r²SCAN+rVV10 gives SiMe3(NMe2) adsorbed on bare amorphous Al2O3 (coverage 0.90 per nm², intact) (remark: one small patch, and a learned potential made the glass; at best metastable, as a reacted form is lower in r2SCAN+rVV10) a min. d(N–Al), adsorbate N to surface Al of 2.01 angstrom, a largest Si-N bond length change upon adsorption of 0.099 angstrom, a largest C-N bond length change upon adsorption of 0.042 angstrom and a largest Si-C bond length change upon adsorption of -0.013 angstrom.